{"compound": "ZnSiN2", "space_group": "I-42d", "method": "DFT-r2SCAN", "static dielectric constant": 9}